First-principles data

1. β-gallia (C2/m), iron dopant on a gallium site (FeGa), 6-coordinate Ga site, mean Ga–O bond length 2.00 Å, spin-only moments 4 μB (charge +1) and 5 μB (charge 0): DD-r2SCAN (remark: the spin is unsure) ΔQ (+1/0) 2.07 amu^½ Å, largest shift in atomic position between the relaxed +1 and 0 charge states 0.15 Å
2. alpha-quartz silicon(IV) oxide, oxygen interstitial (O_i), net spin moment: 1 μB for charge +1, 0 μB for charge 0, metastable defect configuration for charge +1: HISS ΔQ (+1/0) 2.92 amu^½ Å, largest shift in atomic position between the relaxed +1 and 0 charge states 0.35 Å